PBEsol predicts that orthorhombic TiTaAl₄ (space group Amm2, orthorhombic) (-3% uniaxial strain along [010]) has a volume of 15 Å³ per atom.
rev-vdW-DF2 gives monoclinic SnCdO₂ (space group Cm, monoclinic) (-1% biaxial strain in the (010) plane) a volume of 15 Å³ per atom.
PET-OMat-S (machine-learned potential) predicts that orthorhombic Rb₂FCl (space group Pma2, orthorhombic) (-1.5% uniaxial strain along [100]) has a volume of 33 Å³ per atom.
PBE+U gives monoclinic Li₅Sn₂Mn₅O₁₂ (space group C2, monoclinic) a largest spin moment on one atom of 4.600 μB.
PBE predicts that TaWMo6 (space group Pm) (+1% biaxial strain in the (001) plane) has a calculated band gap of 0.0 eV.
PBE gives monoclinic Nb₂FeNiS₂ (space group Pm, monoclinic) (remark: doubtful) a lattice constant a of 4.806 Å, a lattice constant b of 3.572 Å, a lattice constant c of 5.188 Å, a density of 6.800 g/cm³, a mean distance to the nearest neighbour of 2.326 Å and a β of the conventional cell of 91.80 °.
PBEsol predicts that hexagonal NbCu₂ (space group P6₄22, hexagonal) (at 4.5 GPa) has a density of states within about 0.2 eV of the Fermi level of 0.654 states/eV per atom.
PW91 predicts that GeSi2O6 (space group C222) (at 4 GPa) has a calculated smallest direct gap of 4.551 eV.
PBE gives trigonal AlBAs₂ (space group P3m1, trigonal) a density of 4.178 g/cm³, a mean distance to the nearest neighbour of 2.203 Å, a lattice constant a of 3.701 Å, a lattice constant c of 6.286 Å and a mean distance from the As site to its first shell of neighbours of 2.261 Å.
PBEsol predicts that LaRhGe3 (space group I4mm) (+2.4% biaxial strain in the (110) plane) has a density of states within about 0.2 eV of the Fermi level of 0.316 states/eV per atom, an energy relative to the unstrained cell of 12.57 meV/atom and a mean in-plane stress, positive in tension of 4.208 GPa.
PBEsol gives trigonal Ti₄In₂SiO (space group P-3m1, trigonal) a density of 5.990 g/cm³, a mean distance to the nearest neighbour of 2.442 Å, a lattice constant a of 3.228 Å, a lattice constant c of 14.29 Å and a mean distance from the Si site to its 6 nearest neighbours of 2.428 Å.
MACE-MPA-0 (machine-learned potential) predicts that monoclinic HfTiSe₄ (space group P2₁/m, monoclinic) has a formation energy of -1.1 eV per atom.
PET-OMat-S (machine-learned potential) predicts that MnFe2CoPd2 (space group P2/m) has a shear modulus (Hill average) of 56.60 GPa and a Young's modulus (Hill average) of 151.7 GPa.
r²SCAN+rVV10 predicts that HfTe2 (space group P-3m1) (at 6 GPa) has a volume of 27 Å³ per atom.
HSE06@PBE predicts that orthorhombic TaMo₂ReS₈ (space group Pmm2, orthorhombic) (+2% biaxial strain in the (010) plane, other dimensions held) has a calculated smallest direct gap of 1.892 eV.
LDA predicts that orthorhombic SnSiO₄ (space group Cmmm, orthorhombic) has a hole mass (harmonic mean over directions) of 1.389 m_e, a shear modulus (Hill average) of 123.9 GPa and a Young's modulus (Hill average) of 318.6 GPa.
rVV10 predicts that trigonal Ge₂InSbTe₅ (space group P3m1, trigonal) (-1.6% uniaxial strain along [1-100]) has a volume of 31 Å³ per atom.
PBEsol predicts that monoclinic Y₂Sc₂AlInN₆ (space group P2/m, monoclinic) (-4.5% biaxial strain in the (001) plane, other dimensions held) (remark: doubtful) has a hole mass (harmonic mean over directions) of 0.433 m_e.
revTPSS predicts that orthorhombic ZrHfSiGe (space group Pmm2, orthorhombic) has a density of states within about 0.2 eV of the Fermi level of 0.384 states/eV per atom.
PBEsol gives tetragonal TaNbCo₆ (space group P4/mmm, tetragonal) (remark: doubtful: it includes the strain energy of another functional's geometry) a formation energy of -0.2 eV per atom.
PBEsol gives corundum-type indium(III) oxide (space group R-3c, rhombohedral) (-0.8% biaxial strain in the (0001) plane) an electron effective mass of 0.15 electron masses. As measured, unstrained In2O3 (cubic, Ia-3) has an electron mass of 0.3 m_e.
PBE predicts that rhombohedral AlGaSe₃ (space group R32, rhombohedral) has a formation energy of -0.6 eV per atom.
PBEsol predicts that tetragonal Ba₂HfO₄ (space group I4/mmm, tetragonal) (-3% uniaxial strain along [001]) (remark: without LO-TO splitting) has a highest zone-center phonon of 597 cm⁻¹.
PBEsol gives orthorhombic PbCdSSe (space group Pmm2, orthorhombic) a formation energy of -0.4 eV per atom.
optB88-vdW predicts that monoclinic SnGe₃Se₂Te₂ (space group Pm, monoclinic) (remark: doubtful: it includes the strain energy of another functional's geometry) has a formation energy of -0.2 eV per atom.
PBEsol predicts that CuAu-ordered AlGaN₂ (space group P-4m2, tetragonal) (+1% biaxial strain in the (001) plane) has a calculated smallest direct gap of 2.739 eV.
PBEsol gives monoclinic GaAlS₃ (space group C2/m, monoclinic) a calculated smallest direct gap of 1.453 eV.
rSCAN gives tetragonal PbAl₂ZrO₆ (space group I-42m, tetragonal) a volume of 10 Å³ per atom.
LDA predicts that monoclinic Al₆Sb₅As (space group Pm, monoclinic) (+3% uniaxial strain along [100], other dimensions held) has an electron effective mass of 0.10 electron masses.
revPBE gives lanarkite-type dilead molybdate (remark: doubtful) an electron effective mass of 1.08 electron masses.
PBE gives trigonal GaAl₂SbAs₂ (space group P3m1, trigonal) a formation energy of -0.3 eV per atom.
PBEsol gives VNbO4 (space group Cmmm) a density of 5.347 g/cm³, a mean distance to the nearest neighbour of 1.969 Å, a lattice constant a of 6.568 Å, a lattice constant b of 6.662 Å, a lattice constant c of 2.950 Å and a shortest distance from V to another atom of 1.959 Å.